Simulation summary

formula; symmetry; case; theory; remark; result
BiSb₂GaTe₆; Cm; V_Te (q = 0) defect (site 4 of 6), 30 atoms per supercell; r2SCAN+rVV10; doubtful: the average over energy may be far from the value at the Fermi level itself, and can even change the other way; density of states within about 0.4 eV of the Fermi level 0.282 states/eV per atom
Nb₂Cr₃Al; R3̄m; Al_Cr (q = 0) defect, 24 atoms per supercell; DFT (r2SCAN); -; density of states within about 0.4 eV of the Fermi level 0.679 states/eV per atom
ZrRh₈Sb₂; Immm; Hᵢ (q = 0) defect, 33 atoms per supercell; hybrid DFT (HSE06); -; density of states within about 0.4 eV of the Fermi level 0.512 states/eV per atom
HfNi₁₂Al₃; P4/mmm; -; hybrid DFT (HSE06); -; "density of states within about 0.4 eV of the Fermi level 0.230 states/eV per atom; spin polarisation near the Fermi level 1.74 %; largest spin moment on one atom 0.629 μB"
MgCdZn₄S₆; P3m1; -; DFT (r2SCAN); -; "lattice constant a 3.890 Å; lattice constant c 19.21 Å"
RbAcIn₂Br₆; R3; Zn_In defect (site 1 of 2), 1-in-6 replacement; DFT-PBEsol; -; substitution energy 1.44 eV
AgCuF₆; R3̄; (112̄0) slab, t_film = 5.2 Å; hybrid DFT (HSE06); -; net moment 0.00 μB per atom
CsFeGaF₆; P312; (112̄0) slab, t_film = 5.4 Å; DFT-PBEsol; -; net moment 0.44 μB per atom